formula & space group & theory & result \\
\hline
La2Ag3Zn4Al & #115 & r2SCAN & real part of the dielectric function at 633 nm -6.7; imaginary dielectric function ε2(633 nm) 13 \\
L12 Ni3Si & - & r2SCAN & Ni 3d partial density of states at the Fermi level per eV per Ni atom 0.65; Si 3p partial density of states at the Fermi level per eV per Si atom 0.053 \\